Computed values

Calculations on FeHg (P4/mmm) with LDA (remark: not the ground state) yield a density of states within about 0.4 eV of the Fermi energy of 1.720 states/eV per atom and a maximum local spin moment of 2.719 Bohr magnetons. With PBEsol, we obtain for AgW6Se8 (R-3) a density of states within about 0.4 eV of the Fermi energy of 0.558 states/eV per atom. With PBEsol, we obtain for Sn8Ge3Pb5 (Pm) a density of states within about 0.4 eV of the Fermi energy of 0.185 states/eV per atom. With r2SCAN+SOC, we obtain for Pt4TiZr2Si4 (Immm) a density of states within about 0.4 eV of the Fermi energy of 0.341 states/eV per atom.